First-principles data

r²SCAN on r²SCAN+rVV10 geometries run on amorphous InGaZnO4 with 6.9 OH groups/nm², C atom (in C2H6Ga; bonded to 3 H and Ga; one of 2 alike) of reacted GaMe3 (split into C2H6Ga (on O) and CH3 (on Ga)), coverage 0.86 per nm² (remark: one small patch, and a learned potential made the glass; the surface is metastable, as it has a lower form; other products may be lower) finished: Bader charge of C (ground state) = -0.44 e, Bader charge of C (with the core hole, counting its charge) = -1.22 e, adsorbate's gain of Bader electrons with the core hole (which overstates the charge transfer) = 0.18, range of the initial-state C 1s shifts over the like atoms (highest less lowest) = 0.08 eV
transition-state theory on HSE06-D3(BJ)//r²SCAN+rVV10 run on methylated amorphous SiO2 as a model for SiOCH, with 2.8 Si–CH3 nm⁻² and 1.4 OH nm⁻², (diisopropylamino)silane adsorbed, 1.45 nm² cell (remark: not checked against measurements; one patch of a glass that a learned potential made; the slab may have a lower form) finished: Arrhenius activation energy of molecular desorption (250 °C) = 0.70 eV, log10 of the rate constant of molecular desorption in s⁻¹ (150 °C) = 10.4, log10 of the rate constant of molecular desorption in s⁻¹ (250 °C) = 12.0, log10 of the rate constant of molecular desorption in s⁻¹ (350 °C) = 13.1